Computed values

- diamond cubic Si in Fd-3m, Pt on Si's site next to interstitial C, charge -1, spin 1/2, about Cs symmetry, nucleus: Si with 4 Si at 2.33 to 2.37 Å, 3.29 Å from the atom with the most spin, mean of 2 alike: r2SCAN on HSE06 geometries (remark: the isotropic part lacks core polarization) ²⁹Si isotropic hf coupling (A_xx + A_yy + A_zz)/3 -55.3 MHz, anisotropic ²⁹Si hyperfine constant b (A∥ = a + 2b) -5.22 MHz
- beta-silicon carbide, Vac_C center, 3C polytype, charge +1, spin 1/2, about Cs symmetry, nucleus: Si with 3 C at 1.86 to 1.90 Å, 3.04 Å from the atom with the most spin: HSE06 (remark: the isotropic part lacks core polarization) ²⁹Si isotropic hf coupling (A_xx + A_yy + A_zz)/3 -105 MHz, anisotropic ²⁹Si hyperfine constant b (A∥ = a + 2b) -15.4 MHz